crystal	space group	theory	small-sphere absorption in water over the 400–700 nm range [μm²/μm³]	small-sphere absorption in water over the 700–1350 nm range [μm²/μm³]
Ca2RhIn	Cm	r²SCAN+rVV10	24	8.9
orthorhombic SnPdSm	Pnma	r2SCAN	17	7.5
tetragonal Ga3PtLa	I-4m2	r2SCAN	16	6.6
rhombohedral AgPtMgBa	R3m	r2SCAN	24	7.3
cubic Ag6Ca12Sr	Im-3	r2SCAN	61	5.0
monoclinic AuCa2As2	C2/m	r2SCAN	11	2.5
hexagonal Hf4ZnN3	P63/mmc	r2SCAN	21	3.9
tetragonal Zr2MgScO	P4/mmm	r2SCAN	17	6.4